Simulation summary

1. Sc3Ta2NbC6, (010)-oriented film, ~14 Å thick ({11-20} of the parent hexagonal lattice), outermost Sc replaced by Y: PBEsol DOS within ~0.2 eV of E_F 0.215 states/eV per atom
2. SrCa2Mg2Ga2 (R-3m, No. 166): PBEsol DOS within ~0.2 eV of E_F 0.467 states/eV per atom, shear modulus (VRH average) 23.15 GPa, Young's modulus E in the Hill approximation 55.49 GPa, stiffness matrix element C11 72.38 GPa, stiffness matrix element C12 21.10 GPa, stiffness matrix element C13 15.73 GPa
3. TiSiSb (P4/nmm, No. 129), (100) face, 9.0 Å thick film: PBEsol (remark: doubtful: the k-mesh, or the interpolation on it, may be too coarse) DOS within ~0.2 eV of E_F 0.730 states/eV per atom
4. Co2ZrGe2 (I4/mmm, No. 139), (100) face, 3.8 Å thick film: HISS+SOC DOS within ~0.2 eV of E_F 0.260 states/eV per atom